Simulation summary

Q: What does r²SCAN+rVV10 give for gold replacing silver (next to 12 Ag) in Ag3Al4 (I4/mmm) (doped with 6.67% gold)?
A: The electronic density of states near the Fermi level (within about 0.4 eV) is 0.286 states/eV per atom.

Task: estimate the PBE+U result for ZrHfTiGeO8 (Pm).
Answer: effective mass of electrons 1.59 m_0

Q: What does SevenNet-l3i5 (machine-learned potential) give for RuNi2Cu2 (C2/m)?
A: The heat of formation is 0.15 eV atom⁻¹.

Task: estimate the PBE0@PBE result for a sheet of Sb2Te3.
Answer: EA 3.73 eV

Task: estimate the PET-OMat-S (machine-learned potential) result for the (100) surface of FeCo2Ni3 (C2/m) (6.0 Å film).
Answer: surface energy γ 2.06 J m⁻²

Q: What does SCAN give for a neutral W vacancy (site 2 of 3) in W3MoS8 (Pmm2) (24-atom cell)?
A: The calculated gap between the highest occupied and lowest unoccupied levels is 0.000 eV.

Task: estimate the MACE-MPA-0 (machine-learned potential) result for the (100) surface of AlCu (C2/m) (3.8 Å film).
Answer: surface energy γ 1.20 J m⁻²

Q: What does PBE+D3(BJ) give for ScSbSe2Te (R3m) (remark: doubtful: the gap is so narrow that the bands may be inverted)?
A: The effective mass of electrons is 0.78 m_0.